reaction dmbd* → CH3C(CH2)C(CH2)CH2* + H* on Ru(10-15), dmbd: 2,3-dimethylbutadiene / RPBE//rev-vdW-DF2 (remark: not checked against measurements) / ΔE of reaction with adsorbates at infinite separation: 0.02 eV
α-Al2O3 (R-3c), interstitial H next to interstitial H, in its lowest form at each charge / r²SCAN (remark: not checked against measurements) / relaxation volume in charge state 0: 4.8 Å3 / slope of the defect formation energy versus biaxial strain in the (001) plane (tensile positive) for charge state 0: -149 meV/% / strain derivative of the defect formation energy for uniaxial stress along [100] (tensile strain positive), charge state 0, minimum over defect orientations: -57 meV/% / rate of change of the formation energy with uniaxial-stress tensile strain along [100], q = 0, highest value over orientations: -48 meV/%
a-SiCN:H with 39 at.% H (modeled as Si36N22C28H54), one He atom, at one cell's bottleneck, in a ring of 13 Si, 10 C and 3 N atoms, centred 1.98 Å from the nearest atom of the undisturbed glass, closest contact He to H 2.04 Å / PBE0-D3(BJ) on r²SCAN+rVV10 geometries (remark: not checked against measurements; the glass is a bond-switching model) / Ea for permeation (highest transition state on the easiest route through the glass vs. the free gas): 0.11 eV / migration energy Em (deepest site to the peak of the lowest-barrier path across the glass): 0.16 eV
2H-MoSe2 (P63/mmc), La on Mo's site / r²SCAN+rVV10 / shortest La–Se bond length, q = 0: 2.80 Å / displacement of La from the lattice site in charge state 0: 0.02 Å / shortest La–Se bond length, q = -2: 2.79 Å / displacement of La from the lattice site in charge state -2: 0.01 Å